Compound & System & Theory & Remark & O 1s binding energy shift in the initial-state approximation, relative to the O mean in the pristine film [eV] & Initial-state O 1s core-level binding energy shift relative to the same atom in the defect-free structure [eV] \\
\hline
amorphous In-Zn oxide (In:Zn = 1:3) & O atom (bonded to 1 In and 3 Zn; 2.73 Å from the defect) at an O vacancy with one H 2.2 Å away (charge -1; as H on metal; the missing O was bonded to 1 In and 3 Zn; the metals nearest to the vacant site are Zn at 1.6 Å, In at 1.9 Å, Zn at 2.1 Å, Zn at 2.2 Å and Zn at 3.2 Å) & r2SCAN & not checked against measurements; a learned potential made the glass; the structure isn't a minimum in HSE06; it may ionize in a larger cell; metals trap two of the electrons, and in HSE06 such forms are almost never as stable as charge +1; without the cell's charged background, about 0.2 eV higher per unit of positive charge; with the core hole its sign may differ & 0.19 & -0.10 \\